DFT results

The initial uptake of MoOCl4 with no inhibitor on clean C54-type TiSi2(001) in comparison with amorphous SiO2 at a surface OH concentration of 4.1 per nm² (precursor partial pressure 10 Pa) was studied in transition-state theory on optB88-vdW//r²SCAN+rVV10 (no better than guessing on published processes) (remark: r2SCAN+rVV10 missed its lab check on sticking probabilities; first steps on ideal surfaces, not a film's selectivity; one patch of a glass that a learned potential made; the slab has a lower form; this approach missed its lab check on selectivity; uptake on TiSi2(001) may be too high), where its base-10 logarithm of the TiSi2(001)-to-SiO2 uptake rate ratio at 250 °C equals 1.1, its base-10 logarithm of the TiSi2(001)-to-SiO2 uptake rate ratio at 400 °C equals 1.9 and its base-10 logarithm of the TiSi2(001)-to-SiO2 uptake rate ratio at 550 °C equals 2.4.